Calculated properties

A nanosheet of ordered GeSe₀.₅Te₀.₅ (space group P2₁/m, No. 11) (layer number N = 1) was studied in DFT-LDA, where its ionization energy equals 4.31 eV.